Computed values

| Compound | Symmetry | System | Theory | Remark | Result |
|---|---|---|---|---|---|
| hexagonal Nb5ZrN6 | P-6m2, #187 | neutral nitrogen vacancy (site 3 of 3), 48-atom simulation cell | PBEsol | - | density of states within about 0.4 eV of the Fermi level 0.320 states/eV per atom |
| tetragonal Ni9Ti2Sb | P4/mmm, #123 | lead replacing antimony, on 1 of 4 sublattice sites | LDA | doubtful: it includes the strain energy of another functional's geometry | substitution energy 0.9 eV |
| monoclinic MoNa2Cl5F | Cm, #8 | - | r2SCAN | - | density 2.747 g/cm³; mean distance to the nearest neighbour 2.267 Å; lattice constant a 6.087 Å; lattice constant b 11.87 Å; lattice constant c 5.685 Å; β of the conventional cell 95.45 ° |
| monoclinic CoCu2SiO5 | C2/m, #12 | - | r2SCAN+rVV10 | - | largest spin moment on one atom 2.650 μB |
| Nb4MoSSe9 | R3m | - | HSEsol | - | largest spin moment on one atom 0.704 μB |
| Hf2TaPt9 | P4/mmm | neutral Hf vacancy, 24-atom cell, from the pure elements | PBEsol | - | formation energy 3.2 eV |
| Ga6As5Sb | P3m1 | neutral As vacancy (site 5 of 5), 36-atom cell | TPSS | - | computed gap between filled and empty levels 0.000 eV |
| tetragonal HgMgSe2 | I-42d, #122 | (110)-oriented surface, thickness t = 4.2 Å | r2SCAN | - | computed band gap 2.3 eV |
| Rh2In2Sn | P-3m1 | (10-10) surface, 3.8 Å film | PBEsol+DMFT | - | largest lasting moment of a d shell in the paramagnet 0.054 μB; largest instantaneous moment of a d shell 1.138 μB; mass enhancement of the quasiparticles 1.095 |
| monoclinic InMgSr3 | C2/c, #15 | silicon replacing indium, on 1 of 6 sublattice sites | PBEsol | - | substitution energy 0.4 eV |
| hexagonal Ag6Sr2Ba | P6/mmm, #191 | - | r2SCAN | - | density of states within about 0.2 eV of the Fermi level 0.356 states/eV per atom |
| LiUN2 | I41/amd | - | MVS | - | density of states within about 0.4 eV of the Fermi level 0.442 states/eV per atom; spin polarisation near the Fermi level 92.68 %; largest spin moment on one atom 1.122 μB |
| monoclinic FeMnSc2CGe2 | Cm, #8 | (010)-oriented surface, thickness t = 5.5 Å | HSE06 | - | density of states within about 0.2 eV of the Fermi level 0.342 states/eV per atom; spin polarisation near the Fermi level 36.72 %; largest spin moment on one atom 3.000 μB |
| tetragonal CdPb2SSe2 | I4mm, #107 | neutral sulfur vacancy, 30-atom cell, μi = μi(pure element) | PBEsol | - | formation energy 2.1 eV |
| trigonal BeBaPH | P3m1, #156 | - | PBEsol | - | elastic constant C44 55.38 GPa; Poisson's ratio (Hill average) 0.200; longitudinal speed of sound in a polycrystal 5.381 km/s; transverse speed of sound in a polycrystal 3.296 km/s; elastic Debye temperature 422.7 K |
| triclinic VTiMnSe4 | P1, #1 | zirconium replacing titanium, on 1 of 4 sublattice sites | HSE06 | - | substitution energy -0.7 eV |
| tetragonal CuZr2S4 | I4_1/amd, #141 | zinc replacing copper, on 1 of 4 sublattice sites | optPBE-vdW | - | density of states within about 0.4 eV of the Fermi level 0.423 states/eV per atom |
| rhombohedral Hf2CSb | R-3m, #166 | (11-20)-oriented surface, thickness t = 5.1 Å | r2SCAN | - | surface energy 1.9 J/m² |
| monoclinic Ir4Co4RhTi3 | P2/m, #10 | - | r2SCAN | - | bulk modulus 218 GPa |
| HgCd2Te3 | - | slab model of the (100) surface, ~14 Å slab cut parallel to {11-20} of the hexagonal parent structure, with S occupying the outermost Te sites | HSE06 | - | ionization potential 5.9 eV |
| monoclinic AuAgC2N2S2 | Cc, #9 | - | r2SCAN | - | mean distance from Ag to its nearest neighbour 2.088 Å; mean distance from Au to its nearest neighbour 2.001 Å |
| tetragonal RuMn2Nb3 | P4/mmm, #123 | tungsten replacing niobium (next to 8 Mn and 6 Nb), on 1 of 12 sublattice sites | r2SCAN | - | lattice constant a 3.075 Å; lattice constant c 9.285 Å; mean distance from the doped site to its 14 nearest neighbours 2.810 Å; change in volume per atom -0.668 % |
| monoclinic GaIn2Sc5N8 | Cm, #8 | neutral indium vacancy (site 2 of 2), 32-atom simulation cell | PBE0 | doubtful | net spin moment of the cell 3 μB |
| trigonal In3NiPd | P-3m1, #164 | (10-10)-oriented surface, thickness t = 3.8 Å | PET-OMat-S (machine-learned potential) | - | surface energy 1.0 J/m² |